Calculated properties

We ran r²SCAN on Cu2ZnGeSe2S2 in Fmm2 (T/K = 600) and found that its phonon frequency below which 50% of the heat is carried for a grain size of 100 nm is 47 1/cm and its phonon frequency below which 90% of the heat is carried for a grain size of 100 nm is 98 1/cm.
When holes in Sr2Bi2O7 in Imma is calculated with r2SCAN + SOC (remark: The undoped crystal's own electrons and holes change the coefficient by 10 μV/K or more up to 10¹⁸ per cm³ at 600 K and up to 10¹⁹ at 900 K, and the second set's often at heavier doping and lower temperature too. Those values, of which some even have their sign reversed, hang on the gap, and on giving electrons and holes the same relaxation time. r2SCAN usually makes a gap too narrow. HSE06 gives these bands a gap of 1.71 eV), the max. power factor/τ (T = 300 K) is 14 ×10¹⁰ W/(m K² s), the max. power factor/τ (T = 600 K) is 21 ×10¹⁰ W/(m K² s) and the max. power factor/τ (T = 900 K) is 24 ×10¹⁰ W/(m K² s).
We ran r2SCAN+rVV10 on niobium pentafluoride in Pmc21 and found that its averaged Nb self-IFC is 746 N/m and its averaged F self-IFC is 172 N/m.
We ran r²SCAN on Mg14ZnIn in P4/mmm and found that its plasma energy ħω_p along a is 7.2 eV and its Drude plasma energy ħω_p in the c direction is 7.3 eV.
We ran r²SCAN on Rh2Sn in Pnma and found that its square root of the per-axis mean-square displacement (MSD) of Rh at 0 K is 0.036 Å and its square root of the per-axis mean-square displacement (MSD) of Sn at 0 K is 0.034 Å.
We ran r²SCAN on BiGaS3 in Ama2 and found that its NLO coefficient d_powder is 12.8 pm/V, its largest nonlinear optical coefficient d with fundamental and second harmonic polarised in the same direction is 14.4 pm/V and its Miller's rule coefficient Δ is 0.064 pm/V.
We ran r2SCAN+U on ZnInMoF6 in P312 (T/K = 300) and found that its cubic anharmonic force as a percentage of the harmonic force at classical thermal displacements is 23, its 4ph percentage of the scattering rate of heat-carrying modes is 32 and its Wigner coherence term as a percentage of total κL is 29.
When Tl2HgSnTe4 in I-42m is calculated with r2SCAN and r2SCAN+rVV10, the highest infrared-active longitudinal optical mode frequency is 192 1/cm.
We ran r2SCAN and r2SCAN+rVV10 on Sr4Te2SeS in P2/m and found that its εs is 10.6.
When HgBeTe2 in Pmc21 is calculated with r2SCAN and r2SCAN+rVV10 (remark: signs depend on the cell's orientation), the linear electrooptic coefficient r33 (electronic only) is -5.11 pm/V, the linear electrooptic coefficient r23 (electronic only) is 2.59 pm/V, the linear electrooptic coefficient r51 (electronic only) is 1.91 pm/V, the linear electrooptic coefficient r42 (electronic only) is 2.62 pm/V and the linear electrooptic coefficient r13 (electronic only) is 2.03 pm/V.
When Nb3AlC2 in P63/mmc is calculated with r²SCAN, the square root of the per-axis mean-square displacement (MSD) of Nb at 0 K is 0.031 Å, the square root of the per-axis mean-square displacement (MSD) of Al at 0 K is 0.053 Å and the square root of the per-axis mean-square displacement (MSD) of C at 0 K is 0.050 Å.
When lanthanum hafnate in Cmc21 is calculated with r²SCAN, the conduction-band Fröhlich electron–phonon coupling constant is 5.05, the conduction-band polaron binding energy is 322 meV and the effective longitudinal optical phonon frequency is 60 meV.
When Ir2Si in Pnma is calculated with r²SCAN, the s11(0 K) is 4.20 1/TPa, the s22(0 K) is 3.35 1/TPa, the s33(0 K) is 4.97 1/TPa, the s12(0 K) is -0.90 1/TPa, the s13(0 K) is -2.16 1/TPa and the s23(0 K) is -1.51 1/TPa.
When Cs2SiS3 in C2/m is calculated with r2SCAN+rVV10, the specific heat at constant volume at 298 K is 0.344 kJ/(kg K).
When MgTeO4 in Cmmm is calculated with r²SCAN, the square root of the per-axis mean-square displacement (MSD) of Mg at 298 K is 0.072 Å, the square root of the per-axis mean-square displacement (MSD) of Te at 298 K is 0.053 Å and the square root of the per-axis mean-square displacement (MSD) of O at 298 K is 0.075 Å.
When SrMg3SnN4 in Cm is calculated with r²SCAN (remark: signs depend on the cell's orientation), the piezoelectric charge constant (d31) is -2.9 pC/N, the piezoelectric charge constant (d32) is -0.1 pC/N, the piezoelectric charge constant (d33) is 1.7 pC/N and the piezoelectric charge constant (d35) is 2.5 pC/N.
When ZnS2O7 in P-1 is calculated with r²SCAN, the position of the strongest Raman peak is 1133 1/cm, the Raman peak area percent (strongest line) is 30, the scattering efficiency per unit path length and solid angle of the strongest Raman peak is 84 ×10⁻⁹ per cm per sr, the total Raman efficiency S_tot is 280 ×10⁻⁹ per cm per sr and the mean ε∞ is 2.47.
We ran r2SCAN + SOC on mobile holes (h⁺) in Wadsley–Roth Nb12WO33 (remark: The holes are so heavy that they may hop rather than move in bands, which the calculation assumes) and found that its thermoelectric power (TEP) at 600 K with doping of 1e+18 per cubic centimetre is 769 μV/K, its thermoelectric power (TEP) at 600 K with doping of 1e+19 per cubic centimetre is 571 μV/K, its thermoelectric power (TEP) at 600 K with doping of 1e+20 per cubic centimetre is 373 μV/K and its thermoelectric power (TEP) at 600 K with doping of 1e+21 per cubic centimetre is 183 μV/K.
When BiMnSe2I in C2/m is calculated with r2SCAN+rVV10 and PBEsol+U, the high-frequency dielectric constant is 10.9, the lattice contribution to the static dielectric constant is 20.4, the refractive index is 3.30, the optical anisotropy Δn is 0.459, the below-gap reflectance is 0.286 and the αe is 25.1 Å³ per formula unit.
We ran r2SCAN+rVV10 on lithium tartrate in Cc (remark: without LO-TO splitting) and found that its highest phonon wavenumber at q = 0 (without LO–TO splitting) is 3101 1/cm.
When mobile holes (h⁺) in rutile platinum dioxide is calculated with HSE06 + SOC, the max. power factor/τ (T = 300 K) is 5.3 ×10¹⁰ W/(m K² s), the max. power factor/τ (T = 600 K) is 25 ×10¹⁰ W/(m K² s) and the max. power factor/τ (T = 900 K) is 49 ×10¹⁰ W/(m K² s).
When PdSnSe4 in C2/m is calculated with r2SCAN + SOC (remark: The undoped crystal's own electrons and holes change the coefficient by 10 μV/K or more up to 10¹⁹ per cm³ at 300 K, up to 10¹⁹ at 600 K and up to 10²⁰ at 900 K, and the second set's often at heavier doping and lower temperature too. Those values, of which some even have their sign reversed, hang on the gap, and on giving electrons and holes the same relaxation time. r2SCAN usually makes a gap too narrow. HSE06 gives these bands a gap of 0.32 eV), the undoped electrical conductivity over relaxation time along the best-conducting direction at room temperature is 0.58 ×10¹⁸ per Ω m s, the undoped electrical conductivity over relaxation time along the best-conducting direction at 600 K is 3.6 ×10¹⁸ per Ω m s, the undoped electrical conductivity over relaxation time along the best-conducting direction at 900 K is 8.1 ×10¹⁸ per Ω m s, the undoped σ/τ along the second-best conducting axis at room temperature is 0.31 ×10¹⁸ per Ω m s, the undoped σ/τ along the second-best conducting axis at 600 K is 2.2 ×10¹⁸ per Ω m s and the undoped σ/τ along the second-best conducting axis at 900 K is 5.6 ×10¹⁸ per Ω m s.
When the In 3d core level of CuPt-ordered InGaP2 in R3m (reference: indium, in space group 139) is calculated with r²SCAN, the binding energy relative to the valence band maximum is 443.83 eV, the core-level binding energy shift is -0.07 eV, the initial-state core-level shift is -0.68 eV and the screening correction to the initial-state core-level shift is 0.61 eV.
When RuP3 in P-1 (T/K = 300) is calculated with r²SCAN, the phonon frequency below which 50% of the heat is carried for a grain size of 100 nm is 128 1/cm and the phonon frequency below which 90% of the heat is carried for a grain size of 100 nm is 237 1/cm.
We ran HSE06 + SOC on BTe in R-3m and found that its intrinsic carrier concentration ni at T = 900 K is 7.4e+14 per cm³.
We ran r²SCAN on D024 HfPd3 in P63/mmc and found that its u_rms,∥c(Hf, 298 K) is 0.068 Å, its root-mean-square displacement of hafnium perpendicular to the c axis at 298 K is 0.065 Å, its u_rms,∥c(Pd, 298 K) is 0.068 Å and its root-mean-square displacement of palladium perpendicular to the c axis at 298 K is 0.066 Å.
When NdScO3 in Pnma (at 600 K) is calculated with r²SCAN, the phonon frequency below which 50% of the heat is carried for a grain size of 100 nm is 69 1/cm and the phonon frequency below which 90% of the heat is carried for a grain size of 100 nm is 300 1/cm.
We ran r²SCAN on NdCrOS2 in C2/m and found that its mean phonon frequency is 262 1/cm, its Debye temperature from the mean lattice vibrational frequency is 503 K, its widest gap in the phonon density of states is 25 1/cm, its zero-point energy correction is 48.7 meV per atom and its specific heat at constant volume at 298 K is 0.389 kJ/(kg K).
We ran r²SCAN on florenskyite (TiFeP) and found that its per cent change in a-axis length for a unit-cell volume change of 1 per cent is 0.30, its percent change in lattice parameter b per 1% change in volume is 0.29 and its relative change in cell parameter c (%) for a relative volume change of 1% is 0.41.
We ran r2SCAN+rVV10 on SbP5 in Cm (T/K = 300) and found that its κ_lat (a axis) is 2.9 W/m-K, its LTC along the b-axis is 17 W/m-K and its κ_lat (c axis) is 1.1 W/m-K.
When Cs3SbSe3 in P213 is calculated with r2SCAN+rVV10, the ω_max is 220 1/cm, the mean phonon frequency is 86 1/cm, the Debye temperature from the mean lattice vibrational frequency is 165 K, the widest gap in the phonon density of states is 75 1/cm, the zero-point energy correction is 16.0 meV per atom and the specific heat at constant volume at 298 K is 0.226 kJ/(kg K).
We ran r2SCAN + SOC on CB electrons in kiddcreekite Cu6SnWS8 (remark: The undoped crystal's own electrons and holes change the coefficient by 10 μV/K or more up to 10¹⁸ per cm³ at 900 K, and the second set's often at heavier doping and lower temperature too. Those values hang on the gap, and on giving electrons and holes the same relaxation time. r2SCAN usually makes a gap too narrow. HSE06 gives these bands a gap of 1.60 eV) and found that its thermoelectric power (TEP) at 600 K with doping of 1e+18 per cubic centimetre is -407 μV/K, its thermoelectric power (TEP) at 600 K with doping of 1e+19 per cubic centimetre is -222 μV/K, its thermoelectric power (TEP) at 600 K with doping of 1e+20 per cubic centimetre is -101 μV/K and its thermoelectric power (TEP) at 600 K with doping of 1e+21 per cubic centimetre is -65 μV/K.